DFT results

1. N8Si3Zr3 (R3), +0.5% uniaxial strain parallel to [0001]: PBE0@PBE computed band gap Eg 4.47 eV